DFT results

| Compound | Space group | Case | Functional | Remark | Result |
|---|---|---|---|---|---|
| hexagonal WC | - | -1.2% [1-100] uniaxial strain | HSE06 | - | density of states within about 0.2 eV of the Fermi level 0.086 states/eV per atom; energy relative to the unstrained cell 3.412 meV/atom; uniaxial stress, positive in tension -8.860 GPa |
| PtAgCuAl | Pmmm | - | LAK | - | density of states within about 0.2 eV of the Fermi level 0.340 states/eV per atom; mean Fermi velocity 7.739 10⁵ m/s |
| delafossite PdCoO2 | R-3m | +2% uniaxial strain along [0001] | LDA | - | density of states within about 0.2 eV of the Fermi level 0.271 states/eV per atom; mean Fermi velocity 3.413 10⁵ m/s |
| trigonal PbHg2Te3 | P-3m1 | under 1 GPa pressure | PBEsol+D3(BJ) | - | density of states within about 0.2 eV of the Fermi level 0.330 states/eV per atom |
| hexagonal Ta6AlGaP | P-6 | - | PBEsol | - | density of states within about 0.2 eV of the Fermi level 0.547 states/eV per atom |
| Ti5In | Cmmm | -0.75% uniaxial strain along [010] | r2SCAN | - | density of states within about 0.2 eV of the Fermi level 1.268 states/eV per atom |
| YAg2Ga2 | I4/mmm | - | HSE06 | - | density of states within about 0.2 eV of the Fermi level 0.388 states/eV per atom |
| hexagonal Fe6GaSn | P-6m2 | lattice parameters set to Fe6GaGe values | r2SCAN | - | density of states within about 0.2 eV of the Fermi level 0.542 states/eV per atom; spin polarisation near the Fermi level -25.57 %; largest spin moment on one atom 2.536 μB |
| VCr2InB4 | Pmmm | - | HSE06 | - | density of states within about 0.2 eV of the Fermi level 0.263 states/eV per atom; shear modulus (Hill average) 115.3 GPa; Young's modulus (Hill average) 296.7 GPa; Poisson's ratio (Hill average) 0.286; longitudinal speed of sound in a polycrystal 7.479 km/s; transverse speed of sound in a polycrystal 4.093 km/s |
| tetragonal CoCu8 | I4/mmm | - | PBEsol | - | density of states within about 0.2 eV of the Fermi level 0.713 states/eV per atom; spin polarisation near the Fermi level -56.62 %; largest spin moment on one atom 1.077 μB |
| HfTaSnTe6 | P3m1 | +3% uniaxial strain along [11-20] | MVS | - | density of states within about 0.2 eV of the Fermi level 0.311 states/eV per atom |
| tetragonal Zr4MoN4 | I4/m | - | PBEsol | - | density of states within about 0.2 eV of the Fermi level 0.234 states/eV per atom |
| cubic Ba2ScMoO6 | Fm-3m | - | LDA | - | density of states within about 0.2 eV of the Fermi level 0.292 states/eV per atom |
| L12 PdCu3 | Pm-3m | -0.75% uniaxial strain along [110] | HSE06 | doubtful: the k-mesh, or the interpolation on it, may be too coarse | density of states within about 0.2 eV of the Fermi level 0.261 states/eV per atom; mean Fermi velocity 9.930 10⁵ m/s |
| tetragonal Ag2CuInS4 | I-42m | - | HSE06 | doubtful: the average over energy may be far from the value at the Fermi level itself, and can even change the other way | density of states within about 0.2 eV of the Fermi level 0.572 states/eV per atom |
| Mo4Cu3 | Fmmm | +3.6% uniaxial strain along [001] | HISS | - | density of states within about 0.2 eV of the Fermi level 0.562 states/eV per atom |